| Crystal | Space group | Method | Remark | Result |
|---|---|---|---|---|
| C4H10S | P1 | HSE06+D3(BJ) | - | m_e* 0.98 m_0 |
| ZrGaMg2 | I4/mmm, #139 | MS1 | doubtful: it includes the strain energy of another functional's geometry | ΔE_f -0.13 eV per atom |